DFT results

1. TaCoSi(210) slab (Pnma): DFT-r2SCAN (remark: on (210), next to Co, Si and Ta) r²SCAN barrier height E$_b$ for dissociative chemisorption of gaseous N$_2$ 0.32 eV, DFT-r2SCAN reaction barrier for N$_2$ dissociation from the adsorbed molecular precursor 1.26 eV, r2SCAN TS energy for N$_2$ dissociation relative to the gas-phase molecule and clean surface 0.32 eV, r2SCAN final-state (FS) energy of N$_2$ split into neighbouring adsorbates -1.53 eV